DFT results

| formula | symmetry | case | theory | remark | result | lab value |
|---|---|---|---|---|---|---|
| orthorhombic CrB | - | +1.5% shear deformation between [001] and [010] | r²SCAN | - | calculated band gap 0.0 eV | unstrained CrB (orthorhombic, Bf type, Cmcm): band gap 0 eV (metallic, no gap) |
| chalcopyrite AlCuSe2 | - | under biaxial strain of +3% in the (100) plane, other dimensions fixed | MS-B86bl | - | calculated smallest direct gap 0.990 eV | unstrained AlCuSe2 (chalcopyrite, I-42d): band gap 2.7 eV (298 K) |
| SnCa2Ba | Cmcm | biaxially strained by +1.6% in the (001) plane | HSE | - | volume 41 Å³/atom | - |
| L10 PdFe | P4/mmm | - | vdW-DF-cx | - | volume 13 Å³/atom | - |
| Sn3Cu3Ag | I4mm | - | optB88-vdW | doubtful: it includes the strain energy of another functional's geometry | formation energy 0.1 eV/atom | - |
| C16H14IN3Te2 | P1 | - | HSE06+D3(BJ) | doubtful: it includes the strain energy of another functional's geometry | formation energy 0.1 eV/atom | - |
| Ta2Ni12Si7 | P-3 | - | DFT-LDA | doubtful: it includes the strain energy of another functional's geometry | formation energy -0.6 eV/atom | - |
| Ni4Co3Pt3 | P3m1 | - | HSE | - | density of states within about 0.2 eV of the Fermi level 0.345 states/eV per atom; spin polarisation near the Fermi level -23.62 %; largest spin moment on one atom 2.105 μB | - |